DFT (r2SCAN) gives an O vacancy (charge +1; the missing O was bonded to 1 In, 1 Ga and 1 Zn; nearest metals Ga at 1.6 Å, Zn at 2.4 Å, In at 3.3 Å, Zn at 3.3 Å and Zn at 3.4 Å) in amorphous InGaZnO4 of low density (5.24 g/cm³) (remark: not checked against measurements; a learned potential made the glass; this form is never the stable one in HSE06) an RMS field spread σ_B of the whole In, Ga and H EPR hyperfine pattern about its center of gravity of 100.5 mT, a root-mean-square width of the entire electron spin resonance spectrum arising from indium, gallium and hydrogen hyperfine interactions (neglecting the nucleus that broadens it most) of 9.9 mT and a fractional spin participation ratio in a supercell of approximately 170 atoms of 0.029.